Simulation summary

- low-density amorphous InGaZnO₄ (5.53 g/cm³), O atom (bonded to 1 In, 1 Ga and 1 Zn at 1.80 to 2.17 Å), pristine structure from quench run 4: r²SCAN with semicore states (remark: such values missed their lab check; a learned potential made the glass) C_Q(¹⁷O) 4.75 MHz